Simulation summary

Crystal  Symmetry  Functional  Result
Tb₄Na₅Si₄O₁₆F  I4̄  r²SCAN  Pugh's ratio B/G 2.17; longitudinal speed of sound 6.03 km s⁻¹; sound velocity vT (shear mode) 3.23 km s⁻¹; average sound velocity 3.60 km s⁻¹; T_Debye 467 K; minimum lattice thermal conductivity κ_min 1.3 W m⁻¹ K⁻¹
strontium magnesium bromide (Sr₂MgBr₆)  P2₁/c  r2SCAN+rVV10  average QTAIM charge of Sr 1.61 e; average QTAIM charge of Mg 1.71 e; average QTAIM charge of Br -0.82 e
Ba-Ca-Ir compound BaCa₃Ir  P6₃/mmc  r²SCAN  μ0M 0.037 T; degree of spin polarisation at the Fermi energy 3 %
Mg-Nb-Pt compound MgNb₄Pt₅  P4/mmm  r²SCAN  width of the hyperbolic region 0.00 eV; ⟨ε2^inter⟩ (800–2500 nm) 45
scandium silver germanide (Sc₂AgGe₂)  P4/mbm  r²SCAN  intensity reflection coefficient at 450 nm 46 %; intensity reflection coefficient at 550 nm 46 %; intensity reflection coefficient at 633 nm 46 %; intensity reflection coefficient at 650 nm 46 %
calcium chromium niobium oxide (Ca₂CrNbO₆)  I4/m  r2SCAN+U  ΔEf -3.1 eV per atom
La-Pd-Ga compound LaPdGa₅  P4/mmm  r²SCAN  plasma energy 5.53 eV; root-mean-square Fermi velocity 7.78 ×10⁵ m/s; ρ·λ 13.1 ×10⁻¹⁶ Ω m²; min. plasma freq. 4.64 eV; plasma frequency along the direction where it is highest 5.93 eV; ρ × λ (best axis) 11.7 ×10⁻¹⁶ Ω m²
Ca-Pt-Ga compound Ca₈Pt₂Ga  C2/m  r²SCAN  volume per atom 30 A^3/atom
TlTi₂C MAX phase  -  r²SCAN  11 component of the elastic stiffness tensor in Voigt notation 301 GPa; 12 component of the elastic stiffness tensor in Voigt notation 76.5 GPa; 13 component of the elastic stiffness tensor in Voigt notation 55.0 GPa; 33 component of the elastic stiffness tensor in Voigt notation 251 GPa; 44 component of the elastic stiffness tensor in Voigt notation 77.8 GPa
uranium iridium silicide (UIr₂Si₂)  P4/nmm  r²SCAN  magnitude of the spin contribution to the uranium magnetic moment in the presence of SOC 1.92 μ_B
Hf-Co-Cu compound HfCo₂Cu  P4/mmm  r²SCAN  zz component of the Hf electric-field-gradient tensor in its principal axis system -1.03 ×10²¹ V/m²; electric field gradient asymmetry η at the hafnium nucleus 0.00; Hf quadrupolar coupling constant CQ (absolute value) 83.5 MHz; maximum hafnium nuclear quadrupole resonance (NQR) frequency 17.9 MHz; zz component of the Co electric-field-gradient tensor in its principal axis system 2.99 ×10²¹ V/m²; electric field gradient asymmetry η at the cobalt nucleus 0.00
HoGa6  P4/nbm  r²SCAN  intensity reflection coefficient at 450 nm 67 %; intensity reflection coefficient at 550 nm 64 %; intensity reflection coefficient at 633 nm 66 %; intensity reflection coefficient at 650 nm 66 %
Sr-Pd-Zn compound Sr₆PdZn  P3̄1c  r²SCAN  zz component of the Sr electric-field-gradient tensor in its principal axis system -4.87 ×10²¹ V/m²; electric field gradient asymmetry η at the strontium nucleus 0.39; Sr quadrupolar coupling constant CQ (absolute value) 35.9 MHz; maximum strontium nuclear quadrupole resonance (NQR) frequency 5.91 MHz; zz component of the Pd electric-field-gradient tensor in its principal axis system 0.30 ×10²¹ V/m²; electric field gradient asymmetry η at the palladium nucleus 0.00
titanium oxide (Ti₁₁O₁₈)  P1  r2SCAN+U  electron effective mass at 17° from the normal to the ac plane 2.6 m0; electron effective mass at 8° from the normal to the bc plane 3.3 m0; effective mass of electrons at an angle of 7° to the crystallographic c axis 3.9 m0
Sc-Mg-Ir-Ga compound Sc₂MgIr₄Ga  P4/mmm  r²SCAN  shear modulus μ 88.9 GPa; Young's modulus 231 GPa; Poisson's ratio σ 0.30; calculated density 12.9 g/cm³; bulk modulus B 189 GPa; universal anisotropic index 0.07
Pd-Pt compound PdPt₂  I4/mmm  r²SCAN  mean Pd Bader volume 13.9 Å3; mean Pt Bader volume 15.8 Å3